Within LDA (VWN), Ir₂ZnGa (P4/mmm, tetragonal) is found to have a density of states N(E) averaged over approximately EF ± 0.2 eV of 0.220 states/eV per atom.
Within r2SCAN-L, YRh₂B₂C (I4/mmm, tetragonal) is found to have a density of states N(E) averaged over approximately EF ± 0.2 eV of 0.346 states/eV per atom.